DFT results

## Ba4SbTe2I (I4/mmm)
PET-MAD-S 1.6 (machine-learned potential) results
formation energy: -2.0 eV per atom

## AuNi2IO6 (R3)
HSE06 results
remark: doubtful
formation energy: -0.5 eV per atom

## orthorhombic Mn3B (Pnma)
LDA results
remark: doubtful: it includes the strain energy of another functional's geometry
formation energy: 0.2 eV per atom

## orthorhombic In3Ag13 (Amm2)
r2SCAN+SOC results
remark: doubtful: it includes the strain energy of another functional's geometry
formation energy: 0.0 eV per atom